Computed values

## methylated amorphous SiO2 with 2.8 × 10¹⁴ Si-CH3/cm² and 1.4 × 10¹⁴ OH/cm² (SiOCH model), reaction OH* + benzotriazole → C6H4N3* + H2O, 1.45 nm² slab cell, gas phase at 10 Pa
transition-state theory on rev-vdW-DF2//r2SCAN+rVV10 results
remark: this method missed its lab check on sticking probabilities; one patch of a glass that a learned potential made; the slab may have a lower form
Arrhenius Ea of the reaction from the adsorbed state at 250 °C: 1.35 eV
decadic logarithm of the rate coefficient in s⁻¹ for reaction out of the adsorbed state at 250 °C: -1.4
log10 of the rate constant of the reverse reaction in s⁻¹ at 250 °C: 6.9
log10 of the probability of reaction per gas-surface collision at 250 °C: -11.4

## a-Si3N4 with an areal density of 4.3 per nm² for NH2 and 4.3 per nm² for NH, reaction RuO4 → RuO4* (in which the surface's Si-N bond parts) at a full inhibitor layer of CF3COOH (bound by CF3COOH + NH2* → C2O2F3* + NH3; 3.4 per nm²), 1.16 nm² slab cell, gas phase at 10 Pa
transition-state theory on optB88-vdW//r2SCAN+rVV10 results
remark: not checked against measurements; from a constrained structure, not a true saddle; its edge-sharing tetrahedra may be unusually reactive; one patch of a glass that a learned potential made; the slab has a lower form; with estimated vibrations
Arrhenius Ea of the reaction from the adsorbed state at 250 °C: 3.70 eV
decadic logarithm of the rate coefficient in s⁻¹ for reaction out of the adsorbed state at 250 °C: -23.3
log10 of the probability of reaction per gas-surface collision at 250 °C: -33.7